Computed values

We ran a mean-field microkinetic model on rev-vdW-DF2 (worse than guessing on published processes) on thermal ALD of CoSi2 on the Co/Si termination of CoSi2(110) with CoCp(CO)2 in the first half-cycle and SiH2Cl2 in the second (doses: 10 Pa for 2 s then 100 Pa for 10 s, with 5 s purges) (remark: this model missed its lab check; the precursor already loosens a ligand as it lands; the model has no sink for the precursor's carbon, so any that stays limits growth; some by-products' volatility is assumed; saturation is unsure, as dense layers rebuild the surface; no growth of CoSi2, with solid C favoured; that may be false, as this functional puts deposition too far uphill; not yet steady) and found that its net Co growth per cycle (100 °C) is 0.011 atoms/nm², its net Si growth per cycle (100 °C) is 0.021 atoms/nm², its net Co growth per cycle (200 °C) is 0.00 atoms/nm², its net Si growth per cycle (200 °C) is 0.00 atoms/nm², its net Co growth per cycle (300 °C) is 0.0059 atoms/nm² and its net Si growth per cycle (300 °C) is 0.012 atoms/nm².

When the thermal Co(EtCp)2/HCOOH process depositing Co on Co(0001) (doses: 10 Pa for 2 s then 100 Pa for 10 s, with 5 s purges) is calculated with a mean-field microkinetic model on RPBE//rev-vdW-DF2 (worse than guessing on published processes) (remark: this model missed its lab check; the model has no sink for the precursor's carbon, so any that stays limits growth; saturation is unsure, as dense layers rebuild the surface; no growth of Co; that may be false, as this functional puts deposition too far uphill), the net Co growth per cycle (100 °C) is 0.00 atoms/nm², the net Co growth per cycle (200 °C) is 0.00 atoms/nm², the net Co growth per cycle (300 °C) is 0.00 atoms/nm² and the net Co growth per cycle (400 °C) is 0.00 atoms/nm².